{"formula": "tetragonal palladium platinum antimonide Pd9PtSb2", "sg": "P4/mmm, tetragonal", "xc": "r2SCAN", "enthalpy of formation [eV atom⁻¹]": -0.27}